tetragonal Al3Mn4Si (No. 123) was studied in DFT (PBEsol), where its aggregate shear-wave velocity VS equals 3.597 km s⁻¹ and its Debye temperature from elastic constants equals 524.2 K.
trigonal Al2Ga2P3Sb (No. 156) was studied in HSE06 hybrid DFT, where its aggregate shear-wave velocity VS equals 3.496 km s⁻¹ and its Debye temperature from elastic constants equals 410.0 K.
Within PET-MAD-S 1.6 (machine-learned potential), rhombohedral Ca3Pt6SrZn2 (No. 160) is found to have an aggregate shear-wave velocity VS of 2.198 km s⁻¹ and a Debye temperature from elastic constants of 274.1 K.
Within r2SCAN meta-GGA, SrLiAuGeS2Se2 (P1) is found to have an aggregate shear-wave velocity VS of 1.721 km s⁻¹ and a Debye temperature from elastic constants of 198.7 K.